DFT results

CsNpF8 (P4/nmm) was studied in r²SCAN, where its electron density of states mass equals 44 m_e, its effective density of conduction states at 300 K equals 7.4e+21 per cm³, its distance to the next conduction band equals 0.00 eV, its hole mass equals 21 m_e, its hole density of states mass equals 26 m_e and its effective density of valence states at 300 K equals 3.3e+21 per cm³.
C4H6HgN8 (I41/a, #88) was studied in r2SCAN+rVV10, where its electron density of states mass equals 0.82 m_e, its effective density of conduction states at 300 K equals 1.8e+19 per cm³, its distance to the next conduction band equals 0.12 eV, its hole mass equals 4.3 m_e, its hole density of states mass equals 9.7 m_e and its effective density of valence states at 300 K equals 7.6e+20 per cm³.
Within r2SCAN+U, V2MgO4 (P1, #1) is found to have an electron density of states mass of 3.0 m_e, an effective density of conduction states at 300 K of 1.3e+20 per cm³, a distance to the next conduction band of its spin of 0.16 eV, a distance to the conduction bottom of the other spin of 0.08 eV, a hole mass of 12 m_e and a hole density of states mass of 6.4 m_e.
Within r2SCAN+rVV10, CsSbS6 (P21/c, #14) is found to have an electron density of states mass of 1.9 m_e, an effective density of conduction states at 300 K of 6.8e+19 per cm³, a distance to the next conduction band of 0.00 eV, a hole mass of 3.2 m_e, a hole density of states mass of 2.9 m_e and an effective density of valence states at 300 K of 1.3e+20 per cm³.
Within r²SCAN, NbSr2O3N (Cmcm, #63) is found to have an electron density of states mass of 1.1 m_e, an effective density of conduction states at 300 K of 2.9e+19 per cm³, a distance to the next conduction band of 1.11 eV, a hole mass of 0.49 m_e, a hole density of states mass of 1.7 m_e and an effective density of valence states at 300 K of 5.7e+19 per cm³.
AgCaSeI (R-3m, #166) was studied in r2SCAN+rVV10, where its electron density of states mass equals 0.36 m_e, its effective density of conduction states at 300 K equals 5.5e+18 per cm³, its distance to the next conduction band equals 0.94 eV, its hole mass equals 1.1 m_e, its hole density of states mass equals 2.8 m_e and its effective density of valence states at 300 K equals 1.2e+20 per cm³.
tetragonal AgO was studied in r²SCAN, where its electron density of states mass equals 4.8 m_e, its effective density of conduction states at 300 K equals 2.7e+20 per cm³, its distance to the next conduction band equals 0.32 eV, its hole mass equals 1.3 m_e, its hole density of states mass equals 3.0 m_e and its effective density of valence states at 300 K equals 1.3e+20 per cm³.
Within r2SCAN+rVV10, Tc3Rb2Se6 (C2/c, #15) is found to have an electron density of states mass of 23 m_e, an effective density of conduction states at 300 K of 2.7e+21 per cm³, a distance to the next conduction band of 0.00 eV, a hole mass of 1.7 m_e, a hole density of states mass of 2.6 m_e and an effective density of valence states at 300 K of 1.1e+20 per cm³.
alpha-Li3Sb was studied in r²SCAN, where its electron density of states mass equals 0.48 m_e, its effective density of conduction states at 300 K equals 8.3e+18 per cm³, its distance to the next conduction band equals 3.56 eV, its hole mass equals 0.76 m_e, its hole density of states mass equals 1.5 m_e and its effective density of valence states at 300 K equals 4.4e+19 per cm³.
Ga2YLaO6 (Pmc21, #26) was studied in r²SCAN, where its electron density of states mass equals 0.51 m_e, its effective density of conduction states at 300 K equals 9.2e+18 per cm³, its distance to the next conduction band equals 1.00 eV, its hole mass equals 3.3 m_e, its hole density of states mass equals 3.1 m_e and its effective density of valence states at 300 K equals 1.4e+20 per cm³.
Within r²SCAN, Co3S4 (Fd-3m) is found to have an electron density of states mass of 5.5 m_e, an effective density of conduction states at 300 K of 3.2e+20 per cm³, a distance to the next conduction band of its spin of 0.00 eV, a hole mass of 1.2 m_e, a hole density of states mass of 8.5 m_e and an effective density of valence states at 300 K of 6.2e+20 per cm³.
ordered BaTe0.5Se0.375S0.125 (R-3m, #166) was studied in r2SCAN+rVV10, where its electron density of states mass equals 0.97 m_e, its effective density of conduction states at 300 K equals 2.4e+19 per cm³, its distance to the next conduction band equals 0.00 eV, its hole mass equals 0.80 m_e, its hole density of states mass equals 1.4 m_e and its effective density of valence states at 300 K equals 4e+19 per cm³.
Cd2HgTe3 (Cc, #9) was studied in r2SCAN+rVV10, where its electron density of states mass equals 0.057 m_e, its effective density of conduction states at 300 K equals 3.4e+17 per cm³, its distance to the next conduction band equals 0.97 eV, its hole mass equals 0.54 m_e, its hole density of states mass equals 1.5 m_e and its effective density of valence states at 300 K equals 4.5e+19 per cm³.
Within r2SCAN+rVV10, Ta2Ba2S7 (C2/m, #12) is found to have an electron density of states mass of 1.8 m_e, an effective density of conduction states at 300 K of 6.1e+19 per cm³, a distance to the next conduction band of 0.13 eV, a hole mass of 2.1 m_e, a hole density of states mass of 2.6 m_e and an effective density of valence states at 300 K of 1.1e+20 per cm³.
Within r²SCAN, ScAgLi2F6 (R3, #146) is found to have an electron density of states mass of 0.67 m_e, an effective density of conduction states at 300 K of 1.4e+19 per cm³, a distance to the next conduction band of 1.11 eV, a hole mass of 16 m_e, a hole density of states mass of 24 m_e and an effective density of valence states at 300 K of 2.9e+21 per cm³.
Within r2SCAN+rVV10, BiBaS2F (P4/nmm, #129) is found to have an electron density of states mass of 1.3 m_e, an effective density of conduction states at 300 K of 3.8e+19 per cm³, a distance to the next conduction band of 0.00 eV, a hole mass of 0.50 m_e, a hole density of states mass of 2.1 m_e and an effective density of valence states at 300 K of 7.5e+19 per cm³.